With PBEsol, we obtain for rhombohedral ordered CdS₀.₈Te₀.₂ (R3m) (uniaxially strained by +1.5% along [0001]) an a-axis length of 4.191 angstrom, a lattice parameter c of 52.58 angstrom, a mass per unit volume of 5.095 g/cm^3, an average distance from each atom to its closest neighbor of 2.557 angstrom, a distance from tellurium to the closest atom in its first coordination shell of 2.744 angstrom and a longest Te–X distance (X = first-shell neighbor) of 2.820 angstrom.
Calculations on monoclinic V₅P₄Br₄ (Cm) (biaxially strained by -1% in the (001) plane) with PBE yield an a-axis length of 11.90 angstrom, a b of 6.685 angstrom, a lattice parameter c of 8.409 angstrom, a mass per unit volume of 4.805 g/cm^3, an average distance from each atom to its closest neighbor of 2.392 angstrom and a distance from phosphorus to the closest atom in its first coordination shell of 2.265 angstrom.
With PBE, we obtain for tetragonal ordered HfGe₀.₅Si₀.₅O₄ (I4̄) an a-axis length of 4.819 angstrom, a lattice parameter c of 10.56 angstrom, a mass per unit volume of 7.932 g/cm^3, an average distance from each atom to its closest neighbor of 1.798 angstrom, a distance from germanium to the closest atom in its first coordination shell of 1.786 angstrom and a longest Ge–X distance (X = first-shell neighbor) of 1.786 angstrom.
Calculations on rhombohedral AlGa₂ScO₆ (R3) with PBEsol yield an a-axis length of 5.040 angstrom, a lattice parameter c of 13.41 angstrom, a mass per unit volume of 5.189 g/cm^3, an average distance from each atom to its closest neighbor of 1.924 angstrom, a distance from aluminum to the closest atom in its first coordination shell of 1.893 angstrom and a longest Al–X distance (X = first-shell neighbor) of 1.983 angstrom.